First-principles data

HfO2 (P21/c), baddeleyite structure, axes a < b < c, β = 100°, in shear on (011) along [100], other stresses relaxed by RPBE (remark: not checked against measurements; the functionals may not fail in the same way) -> shear strain (engineering) at peak stress 8.8 %
the gas-phase reaction As(NMe2)3 + HF → AsF(NMe2)2 + HNMe2 by r²SCAN-D4//PBE0-D3(BJ) (remark: not checked against measurements) -> reaction enthalpy change, ΔH_rxn (298 K) -58.0 kJ mol⁻¹
α-Si3N4, Cr replacing Si (Cr_Si), at the 6c position, 4 × N at ⟨d⟩ = 1.74 Å by DD-RSH-CAM (remark: a lower state may be missing; less sure for a partly filled d or f shell; a charge may not be stable; the carriers may be the host's own; this method missed its lab check) -> (2-/4-) level relative to the valence band maximum 7.07 eV, (2-/4-) level's depth below the conduction band minimum 0.18 eV
low quartz (SiO2), Zr–vacancy complex (Zr_Si–Vac_O), charge -1, spin 1/2, about C1 symmetry, nucleus: O with 2 Si at 1.60 to 1.68 Å, 3.91 Å from the atom with the most spin by r²SCAN on HSE06 geometries (remark: in a test radical the isotropic part was over 25% off the all-electron value) -> isotropic hyperfine interaction with the oxygen-17 nucleus -7.12 MHz, anisotropic part b of the ¹⁷O hyperfine interaction (A∥ = a_iso + 2b) -2.26 MHz
cyclo[CH(SiI3)CHCHCHCH] adsorbed on Si-terminated Mo3Si(110) by r²SCAN+rVV10//rev-vdW-DF2 (remark: the same calculation in rev-vdW-DF2 missed its lab check on binding energies) -> Gibbs adsorption energy within the harmonic approximation at 200 °C and 10 Pa -0.84 eV, Gibbs adsorption energy within the harmonic approximation at 300 °C and 10 Pa -0.55 eV, Gibbs adsorption energy within the harmonic approximation at 400 °C and 10 Pa -0.26 eV
BPSG dielectric containing three boron and two phosphorus atoms per 14 silicon atoms (represented by Si28B6P4O75), reaction P-O + NH3 → P-NH2 + H-O of one molecule with one P-O bond, at a representative 1.56 Å P–O bond, attacked P coordinated by 4 O, leaving O by 1 P and 1 Si, P–O–Si angle 151° by r²SCAN on r²SCAN+rVV10 geometries (remark: the same calculation in r2SCAN+rVV10 missed its lab check on reaction energies; the glass is a bond-switching model) -> overall reaction energy from the free gas molecule and guest-free glass to the product (negative if downhill) 0.14 eV
gas-phase reaction HfCpCl3 + SiH3NHSiH3 → Hf(N(SiH3)2)Cl3 + CpH, second reactant: a molecular model of an imide bridge; surface modeled: silicon nitride by ωB97X-D3(BJ) -> length of the newly formed Hf–N bond in the first product 2.01 Å, Mayer bond order (MBO) of the newly formed Hf–N bond in the first product 1.04, Hirshfeld charge of Hf in the first product 0.66 e, H-C distance (new bond, second product) 1.11 Å, Mayer bond order between the newly bonded H and C atoms in the second product 0.92
HCN/MoSi2(110) (tetragonal phase, Mo/Si-terminated) by optB88-vdW//rev-vdW-DF2 (remark: the same calculation in rev-vdW-DF2 missed its lab check on binding energies) -> Gibbs adsorption energy within the harmonic approximation at 200 °C and 10 Pa -0.85 eV, Gibbs adsorption energy within the harmonic approximation at 300 °C and 10 Pa -0.58 eV, Gibbs adsorption energy within the harmonic approximation at 400 °C and 10 Pa -0.32 eV
gaseous hexamethyldisilazane (SiMe3(NHSiMe3)), N atom (bonded to H and 2 Si), free molecule by r²SCAN ΔSCF on r²SCAN+rVV10 geometries -> N 1s XPS binding energy on the vacuum scale with single-line experimental calibration 403.11 eV, N 1s chemical shift referenced to the nitrogen atom bonded to 3 H in the free NH3 molecule -2.41 eV, initial-state contribution to the N 1s core-level shift relative to N bonded to 3 H in gas-phase NH3 -0.69 eV, screening term in ΔE_B(N 1s) relative to N bound to 3 H in NH3(g) -1.72 eV
Sr3Ir4Sn4 intermetallic (No. 217), after r2SCAN structural relaxation by PBEsol + Boltzmann transport with a constant mean free path (remark: the same calculation in r2SCAN missed its lab check; the mean Hall coefficient's sign depends on the scattering that is assumed) -> low-field Hall coefficient R_0 at T = 295 K 1.50 ×10⁻¹⁰ m³/C
initially bare NiSi(010) surface (Pnma, shortest axis b) at an adsorbed Cl coverage of 3.5 nm⁻², surface unit cell of 1.13 nm² by r²SCAN+rVV10 (remark: the starting surface has a lower form) -> number of severed backbonds in the slab cell 0.0
Cu2O(100) with 5.6 bridging OH per nm² (a model of copper's native oxide) versus amorphous SiO2 with 4.1 OH per nm², initial uptake of tricarbonyl(trimethylenemethane)ruthenium after the inhibitor butanethiol (100 Pa; a layer with a one-molecule gap in each cell wherever it stays), precursor at 10 Pa by transition-state theory on r²SCAN+rVV10 (no better than guessing on published processes) (remark: this method missed its lab check on sticking probabilities; first steps on ideal surfaces, not a film's selectivity; one patch of a glass that a learned potential made; the reference surface relaxed to a lower form; the slab has a lower form; this approach missed its lab check on selectivity; uptake on oxidised Cu may be too low) -> decades of uptake selectivity, oxidised Cu over SiO2, at 150 °C -37.1